O25 Ta4 Y10 (space group Pm) / DFT-r2SCAN / CBM effective mass 1.40 m₀
ZnSiO3 (space group Pbca) / DFT-r2SCAN / CBM effective mass 0.43 m₀
O4 Pu1 Ta1 (space group P2/c) / DFT-r2SCAN / CBM effective mass 11.00 m₀
Ag2 Cl6 Mn1 Sn1 (space group R-3) / r2SCAN+U+rVV10 / CBM effective mass 0.78 m₀